{"compound": "gaseous GaF3", "system": "name: gallium trifluoride", "method": "binary-encounter-Bethe (BEB) theory on G0W0 levels//ωB97X-D3(BJ)", "remark": "not checked against measurements", "total electron impact ionisation cross-section at 500 eV [Å²]": 4.11, "total electron impact ionisation cross-section at 1000 eV [Å²]": 2.71}